{"formula": "NaTl", "sg": "Fd3̄m", "xc": "DFT (r2SCAN)", "real part of the relative permittivity at 633 nm": -20, "ε″(633 nm)": 26}
{"formula": "Y₂Ag₅Zn₁₂", "sg": "R3̄m", "xc": "DFT (r2SCAN)", "real part of the relative permittivity at 633 nm": -8.9, "ε″(633 nm)": 13}